Computed values

compound & symmetry & functional & remark & formation energy [eV/atom] \\
\hline
WVSe2Te2 & P3m1 & GGA-PBEsol & doubtful: it includes the strain energy of another functional's geometry & -0.36 \\